Within PBE+U, V7SbO12 (C2/m) is found to have a ΔH_f of -2.25 eV/atom.